Simulation summary

SOGGA gives a Te dopant on a Se site (site 1 of 3) in rhombohedral ordered Hg0.25Zn0.75S0.625Se0.375 (R3m) (1 of 9 replaced) (remark: doubtful: it includes the strain energy of another functional's geometry) a substitution energy E_sub of 0.78 eV.
BEEF-vdW predicts that a Mn dopant on a Ru site in tetragonal Ga3PtRu2 (P4/mmm) (1 of 8 replaced) (remark: doubtful: it includes the strain energy of another functional's geometry) has a substitution energy E_sub of 0.42 eV.
SevenNet-0 (machine-learned potential) predicts that a Cu dopant on an Ir site in orthorhombic Ir2Si3Ti3 (Cmcm) (1 of 12 replaced) has a substitution energy E_sub of 1.17 eV.
PBEsol gives a Sr dopant on a Ba site in tetragonal BaPt2Zn2 (I4/mmm) (1 of 5 replaced) a substitution energy E_sub of -0.14 eV.
vdW-DF gives a Cl dopant on a P site (6-fold site) in α-tungsten diphosphide (1 of 24 replaced) (remark: doubtful: it includes the strain energy of another functional's geometry) a substitution energy E_sub of 1.91 eV.
HSE06 predicts that an Al dopant on a Si site (site 2 of 4) in triclinic P4RuSi4 (P1) (1 of 16 replaced) (remark: doubtful: it includes the strain energy of another functional's geometry) has a substitution energy E_sub of 1.00 eV.
PET-MAD-S 1.6 (machine-learned potential) gives a Pb dopant on a vanadium site in cubic NiV3 (Pm-3n) (1 of 24 replaced) a substitution energy E_sub of 1.77 eV.
r2SCAN predicts that a Cd dopant on a Pd site in tetragonal GaPdRh (I4mm) (1 of 9 replaced) has a substitution energy E_sub of 0.41 eV.